Computed values

Calculations on chalcopyrite zinc tin arsenide (ε = -2.4% along [001], all other strain components zero) with r2SCAN yield a lowest zone-centre optic mode frequency (negative when imaginary) of 63.30 1/cm.
Calculations on TiCo4Ag3 (I4/mmm) with PBEsol (remark: doubtful) yield a lowest zone-centre optic mode frequency (negative when imaginary) of 92.47 1/cm.
Calculations on Bi3GaO (Pm-3m) with vdW-DF3-opt1 yield a lowest zone-centre optic mode frequency (negative when imaginary) of -41.28 1/cm.
Calculations on PdCu4Bi (F-43m) (fixed PdCu4Sb cell) with PBEsol yield a lowest zone-centre optic mode frequency (negative when imaginary) of 71.74 1/cm.
Calculations on KAuF4 (I4/mcm) with HSE06 yield a lowest zone-centre optic mode frequency (negative when imaginary) of 47.03 1/cm.
With HISS, we obtain for VNb2 (I4/mmm) a lowest zone-centre optic mode frequency (negative when imaginary) of 133.4 1/cm.
With r2SCAN, we obtain for SnS2 (Pbcn) a lowest zone-centre optic mode frequency (negative when imaginary) of 51.35 1/cm.
With r2SCAN, we obtain for ordered In0.4Al0.6N (I-4m2) a lowest zone-centre optic mode frequency (negative when imaginary) of 94.56 1/cm, a lattice thermal conductivity at 300 K, averaged over x, y and z of 88.13 W/m·K, a basal-plane (⊥ c) lattice thermal conductivity at T = 300 K of 110.1 W/m·K and a direction-averaged lattice contribution to the thermal conductivity at 300 K with every element isotopically pure of 88.84 W/m·K.
Calculations on Ga4P3N (R3m) with r2SCAN yield a lowest zone-centre optic mode frequency (negative when imaginary) of 68.34 1/cm.
Calculations on Y4InAl2N7 (R3m) with PET-MAD-S 1.6 (machine-learned potential) yield a lowest zone-centre optic mode frequency (negative when imaginary) of 64.26 1/cm.
With HSE06, we obtain for TaWGe2 (Pm) a lowest zone-centre optic mode frequency (negative when imaginary) of 43.17 1/cm.
Calculations on rock-salt YN (Fm-3m) (+3% uniaxial strain along [001]) with optB88-vdW yield a lowest zone-centre optic mode frequency (negative when imaginary) of -63.14 1/cm.
With PBEsol, we obtain for KScSe2 (P-3m1) a lowest zone-centre optic mode frequency (negative when imaginary) of 92.22 1/cm, a mean clamped-ion dielectric constant of 6.663, a n_∞ (orientational average) of 2.581 and a birefringence Δn (n_e − n_o) of -0.529.
With PET-MAD-S 1.6 (machine-learned potential), we obtain for Tl2SCl6 (Immm) (on the lattice of K2SCl6) a lowest zone-centre optic mode frequency (negative when imaginary) of 40.76 1/cm.
With r2SCAN+D3(BJ), we obtain for La3LuO6 (P3m1) (ε_[0001] = +3.6%, uniaxial) a lowest zone-centre optic mode frequency (negative when imaginary) of 53.84 1/cm, a mean clamped-ion dielectric constant of 4.385, a n_∞ (orientational average) of 2.094 and a birefringence Δn (n_e − n_o) of -0.050.
Calculations on SnGe6C (P3m1) (ε_[0001] = +2.25%, uniaxial) with MACE-MPA-0 (machine-learned potential) yield a lowest zone-centre optic mode frequency (negative when imaginary) of 37.96 1/cm.
With r2SCAN, we obtain for Pt7Ni2 (P-31m) (at 7.5 GPa) a lowest zone-centre optic mode frequency (negative when imaginary) of 67.19 1/cm.
Calculations on YCo3B2 (P6/mmm) (at 20 GPa) with r2SCAN yield a lowest zone-centre optic mode frequency (negative when imaginary) of 184.8 1/cm.
With r2SCAN, we obtain for HgGa4As4S (R3m) a lowest zone-centre optic mode frequency (negative when imaginary) of 26.13 1/cm.
With PBEsol, we obtain for V2Co3Ni (Cmmm) (under 2.5 GPa pressure) a lowest zone-centre optic mode frequency (negative when imaginary) of 153.4 1/cm.
As measured, unstrained ZnS (phase not stated) has an electronic permittivity of 5.13 (square of refractive index). As measured, unstrained ZnS (wurtzite, P63mc) has a size of the birefringence of 0.02. As measured, unstrained ZnS (zincblende, F-43m) has a refractive index of 2.4 (300 K). Calculations on 15R-zinc sulfide (under biaxial strain of +1.6% in the (0001) plane) with PBEsol yield a lowest zone-centre optic mode frequency (negative when imaginary) of 48.63 1/cm, a mean clamped-ion dielectric constant of 6.044, a n_∞ (orientational average) of 2.458 and a birefringence Δn (n_e − n_o) of -0.004.
With PBEsol, we obtain for SnV2O6 (C2/c) a lowest zone-centre optic mode frequency (negative when imaginary) of 66.65 1/cm.
Calculations on SbSeO (I4/mmm) (fixed SbSO cell) with r2SCAN yield a lowest zone-centre optic mode frequency (negative when imaginary) of -66.29 1/cm.
With SevenNet-l3i5 (machine-learned potential), we obtain for MgCo2P2 (I4/mmm) a lowest zone-centre optic mode frequency (negative when imaginary) of 138.4 1/cm.